First-principles data

compound	symmetry	functional	field gradient Vzz (Ca) [×10²¹ V/m²]	field gradient's asymmetry (Ca)	quadrupole coupling size (Ca) [MHz]	highest NQR line (Ca) [MHz]	field gradient Vzz (Ni) [×10²¹ V/m²]	field gradient's asymmetry (Ni)
CaNiOs2O8	Cmmm	r²SCAN+U	2.07	0.89	2.04	0.400	-1.19	0.30